Relaxed structures from a DFT study of the reaction Ga(CH3)3(g) → Ga(CH3)2* + CH3* (dissociative adsorption; Ga(CH3)2 goes to the N atom and CH3 to the B atom) at two bonded surface atoms (bare B and bare N) on clean GaN(10-10)

They can include metastable forms and reference structures, such as a clean host or a free molecule. Learned potentials proposed many of the starting structures, and made any amorphous part.

A slab (BC3Ga48H25N48), relaxed in r2SCAN+rVV10 with the first 48 atoms held:
125
Lattice="12.7076 0 0 0 10.3482 0 0 0 25" pbc="T T F"
H 0 4.658 6
H 3.177 4.658 6
H 6.354 4.658 6
H 9.531 4.658 6
H 0 9.832 6
H 3.177 9.832 6
H 6.354 9.832 6
H 9.531 9.832 6
H 0 2.281 6.529
H 3.177 2.281 6.529
H 6.354 2.281 6.529
H 9.531 2.281 6.529
H 0 7.455 6.529
H 3.177 7.455 6.529
H 6.354 7.455 6.529
H 9.531 7.455 6.529
Ga 0 0 7.483
Ga 3.177 0 7.483
Ga 6.354 0 7.483
Ga 9.531 0 7.483
N 0 1.949 7.483
N 3.177 1.949 7.483
N 6.354 1.949 7.483
N 9.531 1.949 7.483
Ga 0 5.174 7.483
Ga 3.177 5.174 7.483
Ga 6.354 5.174 7.483
Ga 9.531 5.174 7.483
N 0 7.123 7.483
N 3.177 7.123 7.483
N 6.354 7.123 7.483
N 9.531 7.123 7.483
Ga 1.589 2.587 8.4
Ga 4.765 2.587 8.4
Ga 7.942 2.587 8.4
Ga 11.119 2.587 8.4
N 1.589 4.536 8.4
N 4.765 4.536 8.4
N 7.942 4.536 8.4
N 11.119 4.536 8.4
Ga 1.589 7.761 8.4
Ga 4.765 7.761 8.4
Ga 7.942 7.761 8.4
Ga 11.119 7.761 8.4
N 1.589 9.71 8.4
N 4.765 9.71 8.4
N 7.942 9.71 8.4
N 11.119 9.71 8.4
N 1.601 1.921 10.235
N 4.765 1.911 10.189
N 7.931 1.921 10.235
N 11.119 1.931 10.242
Ga 1.584 5.139 10.239
Ga 4.765 5.147 10.222
Ga 7.947 5.139 10.239
Ga 11.119 5.129 10.248
N 1.596 7.104 10.227
N 4.765 7.103 10.219
N 7.935 7.103 10.227
N 11.119 7.097 10.224
Ga 4.765 10.299 10.239
Ga 11.119 10.311 10.248
Ga 1.595 10.3 10.253
Ga 7.936 10.3 10.253
Ga 0.016 2.588 11.133
Ga 3.205 2.583 11.087
Ga 6.326 2.583 11.086
Ga 9.515 2.588 11.133
N 3.184 4.516 11.124
N 6.347 4.516 11.123
Ga 0.002 7.76 11.113
Ga 3.19 7.759 11.129
Ga 6.341 7.759 11.129
Ga 9.529 7.76 11.113
N 0.004 4.524 11.16
N 9.527 4.523 11.16
N 0.001 9.697 11.161
N 3.187 9.7 11.177
N 6.343 9.7 11.177
N 9.53 9.697 11.161
N 0.067 1.911 13.033
N 9.464 1.911 13.033
N 3.436 1.975 13.01
N 6.094 1.975 13.009
Ga 3.186 5.06 13.021
Ga 6.345 5.06 13.021
N 3.206 7.018 13.005
N 6.325 7.018 13.004
N 0.011 7.078 13.01
N 9.52 7.078 13.01
Ga 0.012 5.117 13.085
Ga 9.518 5.117 13.085
Ga 0.016 10.308 13.085
Ga 3.248 10.332 13.103
Ga 6.283 10.332 13.103
Ga 9.515 10.308 13.085
B 4.766 2.677 13.313
Ga 11.119 2.699 13.648
Ga 1.621 7.892 13.624
Ga 7.91 7.892 13.624
Ga 11.119 7.9 13.635
Ga 1.723 2.697 13.684
Ga 7.808 2.697 13.685
N 4.765 4.088 13.663
Ga 4.766 7.84 13.739
N 1.627 9.696 13.847
N 7.904 9.696 13.847
N 1.613 4.501 13.859
N 7.918 4.501 13.859
N 11.119 4.497 13.869
N 4.766 9.635 13.942
N 11.119 9.697 13.873
H 3.88 6.415 15.565
H 5.697 6.401 15.576
H 3.007 2.094 15.77
H 6.497 2.065 15.77
Ga 4.768 4.012 15.815
C 4.783 6.011 16.044
H 7.319 3.595 16.234
C 3.117 3.026 16.349
C 6.408 3.004 16.34
H 2.214 3.631 16.256
H 4.779 6.37 17.075
H 3.201 2.695 17.388
H 6.331 2.686 17.384
